crystal  case  functional  remark  result
low-cristobalite SiO₂(101) carrying 4.9 single (Q³) SiOH groups per 100 Å²  reaction In-O-H* + Zr(NMe2)4 → In-O-Zr(NMe2)3* + HNMe2 (next cycle's ligand exchange; following O-H* + InMe3 → O-InMe2* + CH4 and then O-InMe2* + H2O → O-InMe(OH)* + CH4 and then O-InMe(OH)* + H2O → O-In(OH)2* + CH4; the grafted In is bonded to one O and one OH of the surface), 1.63 nm² cell  HSE06-D3(BJ)//r²SCAN+rVV10  r2SCAN+rVV10 missed its lab check on barriers; a barrierless path may exist; a lower path may exist; the starting surface has a lower form  energy barrier relative to the adsorbed reactants 0.40 eV; barrier height measured from the separated reactants -1.80 eV; reverse energy barrier from the product state before desorption 1.08 eV; effective activation barrier E_eff (maximum height of any state above any preceding state, desorption included) 1.38 eV
Si(111) capped by a monolayer of F, one on each topmost Si  etch step (*Si)SiF3 + Cl(g) → *Si• + SiClF3(g) (Cl• breaking the last Si-Si back bond; once the site has reacted with 2 F2), 1.15 nm² cell  HSE06-D3(BJ)//r²SCAN+rVV10  this method missed its lab check on barriers; an adsorbed atom starts beneath the surface; its electronic state is in doubt; semilocal DFT tends to lower or remove radicals' barriers  activation barrier relative to the adsorbed state 0.35 eV; transition-state energy relative to the adsorbed products 3.47 eV; max_(i<j) (E_j − E_i) along the reaction path, including desorption 0.38 eV